| compound | system | method | remark | passivation reaction energy relative to F2 molecules, with the Fermi level at GaN midgap (negative if exothermic) [eV] | passivation energy using HF, liberating 1/2 H2, negative when exothermic, with EF at gap centre of GaN [eV] |
|---|---|---|---|---|---|
| N vacancy with added F near the Al2O3/GaN(0001) interface | d = 0.9 Å into GaN, interface 2: N-polar GaN(000-1)/Al2O3 | HISS | one site in one model; not checked against measurements | -4.98 | -1.94 |